DFT results

## C10H6Cl6CoN2 (P-4b2, #117)
r2SCAN+rVV10 results
ΔE_f: -0.20 eV/atom

## RhCa3Sr (P-1, #2)
r2SCAN results
ΔE_f: -0.21 eV/atom

## InLaSr2Se5 (Cmc2_1, #36)
r2SCAN+rVV10 results
ΔE_f: -1.89 eV/atom

## SnIn4Pd3Ba2 (P-4m2, #115)
r2SCAN results
ΔE_f: -0.62 eV/atom

## Mo6Co6C (Fd-3m)
r2SCAN results
ΔE_f: 0.00 eV/atom

## Al2Pd4LaCa (P-6m2, #187)
r2SCAN results
ΔE_f: -0.85 eV/atom

## Au4RuY5 (P4/mmm, #123)
r2SCAN results
ΔE_f: -0.81 eV/atom

## La3WO6Cl3 (P63/m)
r2SCAN results
ΔE_f: -3.22 eV/atom

## NpSrTlBr6 (P-31c, #163)
r2SCAN+rVV10 results
ΔE_f: -1.82 eV/atom

## NbInB2O6 (Pmn2_1, #31)
r2SCAN results
ΔE_f: -2.43 eV/atom

## PuInCsSe3 (P2_1/m, #11)
r2SCAN+rVV10 results
ΔE_f: -1.39 eV/atom

## IrScCa2O6 (C2/m, #12)
r2SCAN results
ΔE_f: -2.62 eV/atom

## Np3GaK2O12 (P-1, #2)
r2SCAN+U results
ΔE_f: -2.56 eV/atom

## Sn2PtMg8 (Immm, #71)
r2SCAN results
ΔE_f: -0.30 eV/atom

## Ni14WTa (P4/mmm, #123)
r2SCAN results
ΔE_f: -0.07 eV/atom

## Au12Ag5Ba2 (R-3m, #166)
r2SCAN results
ΔE_f: -0.31 eV/atom

## UPb2Cl8 (C2/m, #12)
r2SCAN+rVV10 results
ΔE_f: -1.75 eV/atom

## ZnY2 (Pnma, #62)
r2SCAN results
ΔE_f: -0.27 eV/atom

## IrPdCuS4 (Imma, #74)
r2SCAN results
ΔE_f: -0.44 eV/atom

## Cs3RbCu2P2 (Pm)
r2SCAN+rVV10 results
ΔE_f: -0.41 eV/atom

## ZnAuSr (C2/m, #12)
r2SCAN results
ΔE_f: -0.58 eV/atom

## K2AgGa3F12 (R-3m)
r2SCAN results
ΔE_f: -2.78 eV/atom

## Ga12Pt7La2 (P-6, #174)
r2SCAN results
ΔE_f: -0.81 eV/atom

## half-Heusler SnPtMn (F-43m, #216)
r2SCAN results
ΔE_f: -0.55 eV/atom

## Al2ZnAu2 (Pmmn, #59)
r2SCAN results
ΔE_f: -0.36 eV/atom

## Rh4LaCaGe4 (P4/mmm, #123)
r2SCAN results
ΔE_f: -0.91 eV/atom

## VCsPS5 (P-1, #2)
r2SCAN+rVV10 results
ΔE_f: -0.93 eV/atom

## Hg2TlRbCl8 (P-1, #2)
r2SCAN+rVV10 results
ΔE_f: -1.10 eV/atom

## K2ZnGeO4 (Pca21)
r2SCAN results
ΔE_f: -1.88 eV/atom

## Na3PSe3S (R3c, #161)
r2SCAN results
ΔE_f: -0.95 eV/atom

## Co3Hf2 (Cmce, #64)
r2SCAN results
ΔE_f: -0.22 eV/atom

## Ce2N2S (P-3m1, #164)
r2SCAN results
ΔE_f: -1.96 eV/atom